Simulation summary

calcite-type GaBO₃ in R3̄c, rhombohedral, biaxially strained by -1.5% in the (0001) plane; PBE (remark: doubtful); harmonic average of the effective mass of holes over crystal directions 1.803 m₀; strain-induced change in total energy 6.354 meV/atom
hexagonal CsBa₂PI₂ in P6̄m2, hexagonal; optB86b-vdW; harmonic average of the effective mass of holes over crystal directions 2.210 m₀
monoclinic YInGaN₃ in C2/m, monoclinic; PBE; harmonic average of the effective mass of holes over crystal directions 0.665 m₀
monoclinic NbS₂Cl₂ in C2/m, monoclinic, -2.4% uniaxial deformation along [100]; GLLB-SC; harmonic average of the effective mass of holes over crystal directions 2.330 m₀